DFT results

At the PBEsol on HSE06 geometries level, Fe on Ti's site in anatase TiO2 (I41/amd) (charge +2, spin 2, about Cs symmetry, nucleus: O with 1 Fe at 1.86 Å and 2 Ti at 1.99 to 2.01 Å, 1.86 Å from the atom with the most spin) (remark: a lower, rearranged state exists) shows an isotropic ¹⁷O hyperfine constant A_iso of -1.44 MHz, an anisotropic ¹⁷O hyperfine coupling constant b (A∥ = a + 2b) of -5.12 MHz, a ¹⁷O CQ of -3.26 MHz and an integrated spin magnetization in the atom's Voronoi volume of 0.096 electrons.
According to PBE0-D3(BJ)//ωB97X-D3(BJ), the CrO2 + O⁻ channel of DEA to gaseous CrO3 (remark: not checked against measurements; the double hybrid and the other functionals disagree) has a thermodynamic threshold (T = 0 K) of 2.59 eV.
According to DFT (r2SCAN), orthorhombic Rh8Zn5B4 (#65) (cell edges c, a, b in order of increasing length) has a unit-cell parameter a of 8.424 angstrom, a unit-cell edge length b of 16.939 angstrom and a unit-cell parameter c of 2.839 angstrom.
At the rev-vdW-DF2 level, NH_ad on the Si termination of tetragonal MoSi2(112) already bearing N adatoms at an areal density of 9.7 nm⁻² (cell cross-section 1.24 nm^2) (remark: this method missed its lab check on clean surfaces; the surface itself rearranges; the layer has a lower arrangement that the search missed; may include a further rebuilding of the surface) shows a formation energy relative to NH3(g) and H2(g) of -1.24 eV and an adsorption energy penalty vs. the clean surface (positive = weaker binding) of -0.64 eV.
At the DFT-PBEsol level, perovskite BaTiO3:Mg,Ta (1 Mg_Ti + 2 Ta_Ti per 8 f.u.) (most favorable arrangement found, cell and ions relaxed, space group Cm (No. 8), referred to pseudo-cubic axes a ≤ b ≤ c) (remark: the same calculation in r2SCAN+rVV10 missed its lab check; the cell is polar, so this may be a frozen ferroelectric's response) shows a soft-mode frequency along the a axis of 111 cm⁻¹, a soft-mode frequency along the b axis of 86 cm⁻¹, a polar soft-mode frequency ωSM along c of 86 cm⁻¹, a soft-mode share of the a-axis lattice permittivity of 0.45, a soft-mode fraction of the ionic dielectric tensor component ε_ion,bb of 0.14 and a soft-mode dielectric strength normalised to the sum over all polar phonons (E ∥ c) of 0.14.
According to scalar-relativistic MP2, a neutral Ru atom interacting with a neutral Tl atom in vacuum (lowest state identified, atoms colliding head-on, vs. initial relative kinetic energy) (remark: not checked against measurements; lacks spin-orbit coupling, which matters here; less sure, as one determinant describes the pair poorly) has a turning-point distance for a collision energy of 30 eV of 1.523 angstrom.
At the hybrid DFT (HSE06) level, the Σ77 (645)[11-2] symmetric tilt grain boundary in diamond-cubic Si (remark: not checked against measurements; may depend on the cell's size) shows a work of separation of 2.42 J/m².
According to B2GP-PLYP-D3(BJ)//ωB97X-D3(BJ), gas-phase RuBr2 fragmenting into RuBr and atomic bromine (remark: not checked against measurements; includes a large, rough spin-orbit shift) has a bond dissociation energy (BDE) at 0 K of 3.30 eV.
At the rev-vdW-DF2 with HSE06 band edges level, substitutional As on the Ba site in tetragonal BaTiO3 (μi = μi(pure element) for every species) (remark: the perfect host is probably unstable at 0 K; not checked against measurements) shows a formation energy (EF = Eg/2) of 4.65 eV and a lowest-formation-energy charge state at midgap of 1 e.
At the DFT (r2SCAN) level, an O atom (bonded to 1 In, 1 Ga and 2 Zn; 3.36 Å from the defect) at an O vacancy (charge +2; the missing O was bonded to 1 Ga and 2 Zn; nearest metals Zn at 2.4 Å, Zn at 2.5 Å, Ga at 3.0 Å, Zn at 3.6 Å and Zn at 3.6 Å) in In-Ga-Zn oxide (amorphous, 1:1:2 metal atomic ratio) (remark: not checked against measurements; a learned potential made the glass; without the cell's charged background, about 0.2 eV higher per unit of positive charge; with the core hole its sign may differ) shows an O 1s binding energy shift without final-state effects, relative to the O average in the defect-free film of 0.12 eV and a ΔEB(O 1s, initial state) with respect to the same site in the defect-free cell of 0.17 eV.
At the ωB97M-V//ωB97X-D3(BJ) level, the gas-phase dissociative electron attachment e⁻ + B(OMe) → B + OCH3⁻ (remark: not checked against measurements) shows a thermodynamic threshold (T = 0 K) of 4.85 eV.
At the r2SCAN+rVV10 level, the reaction Si-C + NH3 → Si-NH2 + H-C of one molecule with one Si-C bond in Si40C44H60 model of a-SiC:H at 42 at% H (attack at Si in 4-fold C coordination, breaking a typical 1.9 Å bond to C, which has 2 H and 2 Si nearest neighbors and bond angles of 106°, 108° and 109° with that bond) (remark: this method missed its lab check on reaction energies; the glass is a bond-switching model) shows an E(product) − E(empty glass) − E(free molecule) of 1.72 eV.
According to rev-vdW-DF2 on r2SCAN+rVV10 geometries, single Ag atom on freestanding graphene with a H-terminated four-atom hole (one C and its three neighbours), one H on each of 6 rim atoms (remark: the same calculation in r2SCAN+rVV10 missed its lab check) has an Eb at the lowest-energy site, relative to the free atom (positive = bound) of 0.69 eV, an ETS − E_free atom for penetration through the sheet of 0.29 eV, an energy relative to an adatom on the pristine sheet at its deepest site of -0.53 eV and a ΔETS for passing through the sheet (ref. adatom on pristine sheet) of 0.46 eV.
At the r2SCAN+rVV10 level, Y-doped, O-deficient tetragonal ZrO2 (P42/nmc) with Y on 6.25% of cation sites and compensating vacancies on 1.56% of O sites (zero pressure, one Zr30Y2O63 SQS) shows an effective coordination number of Y of 7.7, a mean Y bond length of 2.314 angstrom, an effective coordination number of Zr of 6.8, a mean Zr bond length of 2.159 angstrom, an effective coordination number of O of 3.4 and a mean O bond length of 2.167 angstrom.
At the HSE06 on r2SCAN geometries level, an O atom (bonded to 1 Ga and 2 Zn; 3.74 Å from the defect) at interstitial H (charge -1; as a hydroxyl; nearest metals Ga at 2.3 Å, Ga at 2.6 Å, In at 2.9 Å, Ga at 2.9 Å and Zn at 3.0 Å) in amorphous InGaZnO4 (cooled at 270 K/ps) (remark: such values missed their lab check; a learned potential made the glass; metals trap two of the electrons, and in HSE06 such forms are almost never as stable as charge +1; includes a lasting rearrangement of the glass) shows a C_Q(¹⁷O) of 5.09 MHz.
At the PBEsol ΔSCF on r2SCAN+rVV10 geometries level, an O atom (bonded to H and C, and to Si of the surface; donating an H bond to O) of intact adsorbed hexafluoroacetylacetone (enol) on clean (010)-oriented NiSi surface (Pnma convention, b shorter than a and c) (θ = 0.89 nm⁻²) (remark: not checked against measurements; the thin slab distorts; the surface is metastable, as it has a lower form) shows a core-level O 1s binding-energy shift (relative to O bonded to H and C in gaseous Hhfac, after adding the adsorbate-free surface's work function) of -1.94 eV.